amorphous-phase InGaZnO4, In atom (neighbours O at 2.02, 2.02, 2.10 and 2.21 Å; H at 2.12 Å; nearest metal Zn at 2.93 Å; 2.12 Å from the defect) at an O vacancy holding two H (charge +1; as two H on metals; the missing O was bonded to 2 In, 1 Ga and 1 Zn; nearest metals In at 2.1 Å, Zn at 2.2 Å, Ga at 2.3 Å, In at 2.7 Å and Zn at 3.1 Å) by LAK on r2SCAN geometries (remark: a learned potential made the glass; the structure isn't a minimum in HSE06; the isotropic part lacks core polarization; this form is never the stable one in HSE06) => a_iso(¹¹⁵In) -132 MHz, ¹¹⁵In hyperfine coupling tensor principal component (smallest in magnitude) -117 MHz, ¹¹⁵In HFCC (intermediate-magnitude principal component) -138 MHz, strongest principal hyperfine coupling to the indium-115 nucleus -141 MHz
a free-standing (001) film of 2 cation layers cut from tetragonal (P42/nmc) HfO2, indexed on a 3.6 × 3.6 × 5.2 Å cell, bare, held to its symmetry by HSE06 on r2SCAN+rVV10 geometries (remark: not checked against measurements) => polymorph energy of the bulk from which the slab was cut, measured from the monoclinic (P21/c) bulk 154.7 meV per cation
(101) surface of α-cristobalite SiO2 with a single-silanol density of 4.9 nm⁻², etch step (*O)Si(CH3)3 + H2O(g) → *OH + Si(CH3)3(OH)(g) (H2O breaking the last Si-O back bond), 1.63 nm² cell by HSE06-D3(BJ)//r2SCAN+rVV10 (remark: r2SCAN+rVV10 missed its lab check on barriers) => energy barrier from the adsorbed reactants to the transition state 1.76 eV, barrier height relative to the separated reactants 1.13 eV, reverse activation barrier with respect to the adsorbed final state 1.57 eV
reaction Mo((CH3)3CN)(N(CH3)2)* → Mo((CH3)3CN)* + N(CH3)2* on Si-terminated hexagonal MoSi2(10-11) by rev-vdW-DF2 (remark: this method puts whole depositions too far uphill) => reaction energy with each species adsorbed separately -0.47 eV
reaction Ru(hfac)2* + H* → Ru(hfac)* + Hhfac* on Ru(0001), Hhfac: hexafluoroacetylacetone (enol), hfac: hexafluoroacetylacetonate by rev-vdW-DF2 (remark: this method puts whole depositions too far uphill) => reaction energy with each species adsorbed separately 0.87 eV
beta-Ga2O3 (space group C2/m), N-for-O substitution adjacent to a N-for-O substitution, charge +2, on the O site with 3 Ga at 1.84 to 1.94 Å, atom: Ga with 3 O at 1.81 to 1.84 Å and 1 N at 1.99 Å, 2.0 Å from the defect by r2SCAN ΔSCF (remark: such values missed their lab check, which had only other elements) => Ga 2p core-level shift relative to the same site in the perfect crystal 0.75 eV, Ga 2p XPS chemical shift vs. the mean of all gallium sites in the defect-free crystal 0.79 eV, initial-state component of the gallium 2p XPS chemical shift, referenced to the same crystallographic site in the defect-free host 0.97 eV, final-state term of the Ga 2p CLS (referenced to the equivalent site in the defect-free bulk) -0.22 eV
W(C6H6)(CO)3 in solid form, molecular crystal, space group P21/m, 2 formula units per primitive cell by PBE0-D4//rev-vdW-DF2 (remark: the same calculation in rev-vdW-DF2 missed its lab check on differences between like compounds) => E_sub (no ZPE or thermal corrections) 111.2 kJ/mol, molar sublimation enthalpy Δ_subH_m(298 K) 104.1 kJ/mol, D4 contribution to ΔE_sub (static) 88.1 kJ/mol
non-crystalline In-Ga oxide of metal composition In:Ga = 1:2, O atom (bonded to 2 In and 1 Ga; 3.52 Å from the defect) at interstitial H (charge -1; as a hydroxyl; nearest metals In at 2.4 Å, In at 2.7 Å, In at 2.7 Å, In at 2.8 Å and In at 3.0 Å) by r²SCAN (remark: such values missed their lab check; a learned potential made the glass; it may ionize in a larger cell; metals trap two of the electrons, and in HSE06 such forms are almost never as stable as charge +1; includes a lasting rearrangement of the glass) => ¹⁷O quadrupolar coupling constant C_Q 4.92 MHz, EFG tensor asymmetry 0.70
Ir(111) with one in four surface atoms substituted by Cr by PBEsol (remark: the added element's arrangement is assumed) => first moment of the d-projected DOS of top-layer Cr, relative to the Fermi level -0.11 eV, first moment of the d-projected DOS of top-layer Ir, relative to the Fermi level -2.12 eV
pair of neutral Ga and Ta atoms in vacuum, lowest electronic state found, spin-unrestricted by scalar-relativistic ωB97M-V (remark: unlike r2SCAN's) => net number of unpaired electrons at 0.35 Å 0.00, net number of unpaired electrons at 1.6 Å 0.00, net number of unpaired electrons at 1.8 Å 0.00, net number of unpaired electrons at 2 Å 0.00, net number of unpaired electrons at 2.2 Å 4
Al6Re (space group Cmcm), paired Al and Re vacancies by RPBE (remark: not checked against measurements; may depend on the cell's size) => complex binding energy (Al vacancy and Re vacancy, positive = bound) 0.43 eV
hydrogen-passivated Si(100)-2×1 surface with a single H on every dimer atom, Zn atom (in CH3Zn; bonded to C, and to Si of the surface) of reacted ZnMe2 (split into CH3Zn (on Si) and CH3 (on Si)), coverage 0.85 per nm² by r2SCAN+rVV10 (remark: other products may be lower) => Zn-C bond distance 1.93 angstrom, adsorbate–substrate bond distance d(Zn–Si) 2.33 angstrom, perpendicular height above the outermost heavy atom of the adsorbate-free substrate 2.3 angstrom
ScOs2 (space group P63/mmc), (10-11) top surface, current along [-12-10], single crystal with fully diffuse surfaces by r2SCAN + a Boltzmann size-effect model (remark: not checked against measurements; its bulk resistivity comes from a calculation that missed its lab check; the mean free path is too short for Boltzmann transport to be reliable) => square-wire resistivity at 295 K and 5 nm linewidth 137 uOhm cm, square-wire resistivity at 295 K and 10 nm linewidth 120 uOhm cm, square-wire resistivity at 295 K and 20 nm linewidth 112 uOhm cm
a Si dangling bond (backed by two Si and one O) near the interface of La-doped HfO2/SiO2 on Si(001), 0.5 Å into the Si from interface 1, the upper (001) face of Si against SiO2 by HSE06 (remark: one site in one model) => total spin moment in charge state -1 0.00 μ_B, closest-neighbor bond length of the Si atom, to O, charge state -1 1.726 angstrom, IAO atomic charge of Si for the defect in charge state -1 0.19 e
CHCN adsorbed on W(110) by rev-vdW-DF2 => net adsorbate charge (Bader partitioning of the electron density) -1.91 e, work function shift on adsorption at 1 adsorbate per 1.14 nm² -0.17 eV, maximum harmonic vibrational wavenumber of the adsorbate 2997 cm⁻¹
(001)Si/Si2N2O structure, Si atom (bonded to 3 N at 1.63 to 1.85 Å and 1 O at 1.69 Å; 1.6 Å from the defect's centre; 4.0 Å into the amorphous Si2N2O from the interface) at an N dangling bond (backed by two Si) (charge -1; 4.5 Å into the amorphous Si2N2O from the interface) in a stack by r2SCAN ΔSCF on HSE06 geometries (remark: atoms' shifts narrowly missed their lab check; one small model of the interface; the frozen core made Si's shifts 12% too large in test molecules) => change in the same atom's Si 2p binding energy on introducing the defect -1.53 eV
reaction WH2⁺(g, rearranged) → WH(g) + H⁺(g) by ωB97M-V//ωB97X-D3(BJ) (remark: not checked against measurements) => energy change on dissociation at 0 K 8.05 eV
metathesis reaction TiI4 + SiCl4 → TiClI3 + SiCl3I in the gas phase by PBE0-D3(BJ)//ωB97X-D3(BJ) (remark: not checked against measurements) => enthalpy of the singlet transition state relative to the separated reactants at 298 K 108.4 kJ/mol
amorphous Si3N4 film surface with NH2 and NH site densities of 4.3 and 4.3 nm⁻², respectively, reaction RuO4 → RuO4* (in which the surface's Si-N bond parts) at a full inhibitor layer of CF3COOH (bound by CF3COOH + NH2* → C2O2F3* + NH3; 3.4 per nm²), 1.16 nm² cell, gas at 10 Pa by transition-state theory on optB88-vdW//r2SCAN+rVV10 (remark: not checked against measurements; from a constrained structure, not a true saddle; its edge-sharing tetrahedra may be unusually reactive; one patch of a glass that a learned potential made; the final products' energy is unknown; the slab has a lower form; with estimated vibrations) => log10(net TOF / s⁻¹) at 150 °C, without competing reactions -36.6, log10(net TOF / s⁻¹) at 250 °C, without competing reactions -29.5, log10(net TOF / s⁻¹) at 350 °C, without competing reactions -24.6
bridged organosilica glass (SiCOH) with 25% CH2 and 75% O bridges (simulated as Si32C16O48H32), reaction Si-C + HCl → Si-Cl + H-C of one molecule with one Si-C bond, at one 1.87 Å bond picked for a low transition state, with the attacked Si bonded to 2 O and 2 C, and the leaving C to 2 H and 2 Si at angles of 109°, 110° and 111° to the bond, with the molecule beside it, before it reacts by r2SCAN+rVV10 (remark: the glass is a bond-switching model) => distance between the attacked Si and the leaving C 1.87 angstrom, d(Si–Cl) between the attacked atom and the Cl from the molecule 3.96 angstrom, separation of the migrating hydrogen from the molecule-derived chlorine 1.31 angstrom, C(leaving)–H(transferred) distance 3.47 angstrom
gaseous Co(CO)2(NO)(N2)⁺, doublet, cation of: dicarbonyl(dinitrogen)(nitrosyl)cobalt by ωB97X-D3(BJ) => Hirshfeld spin population on the nitrosyl ligand -0.80, Hirshfeld spin population on the dinitrogen ligand 0.03
pristine (100) surface of TiN, bis(ethylcyclopentadienyl)ruthenium adsorbed on a full inhibitor layer of 1-hexyne (bound by BuCCH → C6H9* + ½ H2; 5.6 per nm²), less one molecule per cell,, 1.78 nm² cell by rev-vdW-DF2//r2SCAN+rVV10 (remark: not checked against measurements; its electronic state is in doubt) => molecular adsorption energy (negative if bound) -0.60 eV
reaction PtF6* + Si* → PtF5* + SiF* on Si-terminated PtSi(011) (axes b < a < c) by harmonic transition-state theory on RPBE//rev-vdW-DF2 (remark: the surface itself rearranges; DFT didn't follow the whole path) => log10(kf/s⁻¹) at 200 °C, per site at unit coverages 4.5, log10(kf/s⁻¹) at 300 °C, per site at unit coverages 5.8, log10(kf/s⁻¹) at 400 °C, per site at unit coverages 6.7, log10 of the backward rate constant in site⁻¹ s⁻¹ at 300 °C and unit coverages -11.6
amorphous Al2O3 with 7.2 OH per nm², MoO2Cl2 adsorbed on a full inhibitor layer of chlorotrimethylsilane (bound by SiMe3Cl + H* → SiC3H9* + HCl; 2.7 per nm²), less one molecule per cell,, 1.11 nm² cell by transition-state theory on ωB97M-V//r2SCAN+rVV10 (remark: not checked against measurements; one patch of a glass that a learned potential made; the slab has a lower form; with estimated vibrations) => Arrhenius activation energy for molecular desorption (400 °C) 1.16 eV, log10 of the molecular desorption rate constant in s⁻¹ at 250 °C 6.7, log10 of the molecular desorption rate constant in s⁻¹ at 400 °C 9.2, log10 of the molecular desorption rate constant in s⁻¹ at 550 °C 10.8